DFT results

PaAcO4 (I41/a, #88) by PET-OMat, on slabs that it relaxed and DFT didn't -> average surface energy of the equilibrium crystal shape from slabs relaxed only with a machine-learning potential 0.51 J m⁻², Wulff area fraction of the predominant crystal form, from slabs optimized solely with a machine-learned interatomic potential 100 %, flatness of the Wulff polyhedron from surface slabs optimised solely by an ML potential 1.02, elongation ratio of the Wulff construction (ML-potential-relaxed slabs, no DFT relaxation) 1, equilibrium morphology sphericity from slabs optimized solely with a machine learning force field 0.85
B2 YZn (Pm-3m) by PET-OMat, on slabs that it relaxed and DFT didn't -> average surface energy of the equilibrium crystal shape from slabs relaxed only with a machine-learning potential 0.90 J m⁻², Wulff area fraction of the predominant crystal form, from slabs optimized solely with a machine-learned interatomic potential 93 %, flatness of the Wulff polyhedron from surface slabs optimised solely by an ML potential 1, elongation ratio of the Wulff construction (ML-potential-relaxed slabs, no DFT relaxation) 1, equilibrium morphology sphericity from slabs optimized solely with a machine learning force field 0.92
alpha-AlAgO2 by PET-OMat, on slabs that it relaxed and DFT didn't -> average surface energy of the equilibrium crystal shape from slabs relaxed only with a machine-learning potential 0.84 J m⁻², Wulff area fraction of the predominant crystal form, from slabs optimized solely with a machine-learned interatomic potential 83 %, flatness of the Wulff polyhedron from surface slabs optimised solely by an ML potential 1, elongation ratio of the Wulff construction (ML-potential-relaxed slabs, no DFT relaxation) 1.79, equilibrium morphology sphericity from slabs optimized solely with a machine learning force field 0.82
Ta2N3F (C2/m, #12) by PET-OMat, on slabs that it relaxed and DFT didn't -> average surface energy of the equilibrium crystal shape from slabs relaxed only with a machine-learning potential 0.51 J m⁻², Wulff area fraction of the predominant crystal form, from slabs optimized solely with a machine-learned interatomic potential 58 %, flatness of the Wulff polyhedron from surface slabs optimised solely by an ML potential 2.24, elongation ratio of the Wulff construction (ML-potential-relaxed slabs, no DFT relaxation) 1.46, equilibrium morphology sphericity from slabs optimized solely with a machine learning force field 0.73
Li2HfF6 (P-31m) by PET-OMat, on slabs that it relaxed and DFT didn't -> average surface energy of the equilibrium crystal shape from slabs relaxed only with a machine-learning potential 0.30 J m⁻², Wulff area fraction of the predominant crystal form, from slabs optimized solely with a machine-learned interatomic potential 55 %, flatness of the Wulff polyhedron from surface slabs optimised solely by an ML potential 1, elongation ratio of the Wulff construction (ML-potential-relaxed slabs, no DFT relaxation) 1.45, equilibrium morphology sphericity from slabs optimized solely with a machine learning force field 0.92
Y2CdO4 (Fd-3m) by PET-OMat, on slabs that it relaxed and DFT didn't -> average surface energy of the equilibrium crystal shape from slabs relaxed only with a machine-learning potential 1.02 J m⁻², Wulff area fraction of the predominant crystal form, from slabs optimized solely with a machine-learned interatomic potential 43 %, flatness of the Wulff polyhedron from surface slabs optimised solely by an ML potential 1, elongation ratio of the Wulff construction (ML-potential-relaxed slabs, no DFT relaxation) 1, equilibrium morphology sphericity from slabs optimized solely with a machine learning force field 0.95
Lu2Co2I (P-6m2), face: (0 0 1) by PET-OMat, on slabs that it relaxed and DFT didn't -> average surface energy of the equilibrium crystal shape from slabs relaxed only with a machine-learning potential 0.30 J m⁻², Wulff area fraction of the predominant crystal form, from slabs optimized solely with a machine-learned interatomic potential 78 %, flatness of the Wulff polyhedron from surface slabs optimised solely by an ML potential 8.06, elongation ratio of the Wulff construction (ML-potential-relaxed slabs, no DFT relaxation) 1, equilibrium morphology sphericity from slabs optimized solely with a machine learning force field 0.50, percentage of {001} faces in the equilibrium morphology by area, from slabs optimized solely with a machine-learning force field 78 %
KSbB2O6 (R-3, #148) by PET-OMat, on slabs that it relaxed and DFT didn't -> average surface energy of the equilibrium crystal shape from slabs relaxed only with a machine-learning potential 0.52 J m⁻², Wulff area fraction of the predominant crystal form, from slabs optimized solely with a machine-learned interatomic potential 61 %, flatness of the Wulff polyhedron from surface slabs optimised solely by an ML potential 1.53, elongation ratio of the Wulff construction (ML-potential-relaxed slabs, no DFT relaxation) 1, equilibrium morphology sphericity from slabs optimized solely with a machine learning force field 0.84
RhLiF4 (P21/c, #14) by PET-OMat, on slabs that it relaxed and DFT didn't -> average surface energy of the equilibrium crystal shape from slabs relaxed only with a machine-learning potential 0.55 J m⁻², Wulff area fraction of the predominant crystal form, from slabs optimized solely with a machine-learned interatomic potential 45 %, flatness of the Wulff polyhedron from surface slabs optimised solely by an ML potential 1.08, elongation ratio of the Wulff construction (ML-potential-relaxed slabs, no DFT relaxation) 1.2, equilibrium morphology sphericity from slabs optimized solely with a machine learning force field 0.90
CuGd2O4 (I4/mmm, #139) by PET-OMat, on slabs that it relaxed and DFT didn't -> average surface energy of the equilibrium crystal shape from slabs relaxed only with a machine-learning potential 0.89 J m⁻², Wulff area fraction of the predominant crystal form, from slabs optimized solely with a machine-learned interatomic potential 40 %, flatness of the Wulff polyhedron from surface slabs optimised solely by an ML potential 1.35, elongation ratio of the Wulff construction (ML-potential-relaxed slabs, no DFT relaxation) 1, equilibrium morphology sphericity from slabs optimized solely with a machine learning force field 0.91
rocksalt ThS by PET-OMat, on slabs that it relaxed and DFT didn't -> average surface energy of the equilibrium crystal shape from slabs relaxed only with a machine-learning potential 0.77 J m⁻², Wulff area fraction of the predominant crystal form, from slabs optimized solely with a machine-learned interatomic potential 93 %, flatness of the Wulff polyhedron from surface slabs optimised solely by an ML potential 1, elongation ratio of the Wulff construction (ML-potential-relaxed slabs, no DFT relaxation) 1, equilibrium morphology sphericity from slabs optimized solely with a machine learning force field 0.84
NbSiAs (P4/nmm, #129) by PET-OMat, on slabs that it relaxed and DFT didn't -> average surface energy of the equilibrium crystal shape from slabs relaxed only with a machine-learning potential 1.26 J m⁻², Wulff area fraction of the predominant crystal form, from slabs optimized solely with a machine-learned interatomic potential 41 %, flatness of the Wulff polyhedron from surface slabs optimised solely by an ML potential 1.92, elongation ratio of the Wulff construction (ML-potential-relaxed slabs, no DFT relaxation) 1, equilibrium morphology sphericity from slabs optimized solely with a machine learning force field 0.87
ZnK2F4 (I4/mmm, #139) by PET-OMat, on slabs that it relaxed and DFT didn't -> average surface energy of the equilibrium crystal shape from slabs relaxed only with a machine-learning potential 0.26 J m⁻², Wulff area fraction of the predominant crystal form, from slabs optimized solely with a machine-learned interatomic potential 45 %, flatness of the Wulff polyhedron from surface slabs optimised solely by an ML potential 1.46, elongation ratio of the Wulff construction (ML-potential-relaxed slabs, no DFT relaxation) 1, equilibrium morphology sphericity from slabs optimized solely with a machine learning force field 0.83
dolomite-type BaTiB2O6, face: (0 0 1) by PET-OMat, on slabs that it relaxed and DFT didn't -> average surface energy of the equilibrium crystal shape from slabs relaxed only with a machine-learning potential 0.46 J m⁻², Wulff area fraction of the predominant crystal form, from slabs optimized solely with a machine-learned interatomic potential 100 %, flatness of the Wulff polyhedron from surface slabs optimised solely by an ML potential 1.5, elongation ratio of the Wulff construction (ML-potential-relaxed slabs, no DFT relaxation) 1, equilibrium morphology sphericity from slabs optimized solely with a machine learning force field 0.78, percentage of {001} faces in the equilibrium morphology by area, from slabs optimized solely with a machine-learning force field 0.0 %
Zn2EuAs2 (P-3m1, #164), face: (0 0 1) by PET-OMat, on slabs that it relaxed and DFT didn't -> average surface energy of the equilibrium crystal shape from slabs relaxed only with a machine-learning potential 0.38 J m⁻², Wulff area fraction of the predominant crystal form, from slabs optimized solely with a machine-learned interatomic potential 83 %, flatness of the Wulff polyhedron from surface slabs optimised solely by an ML potential 1.06, elongation ratio of the Wulff construction (ML-potential-relaxed slabs, no DFT relaxation) 1, equilibrium morphology sphericity from slabs optimized solely with a machine learning force field 0.84, percentage of {001} faces in the equilibrium morphology by area, from slabs optimized solely with a machine-learning force field 17 %
UY2O6 (P-3m1, #164) by PET-OMat, on slabs that it relaxed and DFT didn't -> average surface energy of the equilibrium crystal shape from slabs relaxed only with a machine-learning potential 0.70 J m⁻², Wulff area fraction of the predominant crystal form, from slabs optimized solely with a machine-learned interatomic potential 88 %, flatness of the Wulff polyhedron from surface slabs optimised solely by an ML potential 1, elongation ratio of the Wulff construction (ML-potential-relaxed slabs, no DFT relaxation) 1.4, equilibrium morphology sphericity from slabs optimized solely with a machine learning force field 0.82
B2 MgLi, face: (1 0 0) by PET-OMat, on slabs that it relaxed and DFT didn't -> average surface energy of the equilibrium crystal shape from slabs relaxed only with a machine-learning potential 0.62 J m⁻², Wulff area fraction of the predominant crystal form, from slabs optimized solely with a machine-learned interatomic potential 58 %, flatness of the Wulff polyhedron from surface slabs optimised solely by an ML potential 1, elongation ratio of the Wulff construction (ML-potential-relaxed slabs, no DFT relaxation) 1, equilibrium morphology sphericity from slabs optimized solely with a machine learning force field 0.96, percentage of {100} faces in the equilibrium morphology by area, from slabs optimized solely with a machine-learning force field 22 %